According to one-shot HSE06 on r2SCAN+rVV10 orbitals and geometries, a Pca2_1 ZrO2 (001) slab in vacuum (6 cation layers) (polar axis c, 1×2 cell, with 2 × (OH⁻ added on the positive face and H⁺ added on the negative face), doped with 1 La for Zr and 1 F for O per 53 Å² cell, dopants in the outermost cation layer at the polarization's positive face) (remark: not checked against measurements) has a solution energy of lanthanum for host + hexagonal La2O3 + HF → La-doped host + monoclinic ZrO2 + H2O of -2.162 eV per La.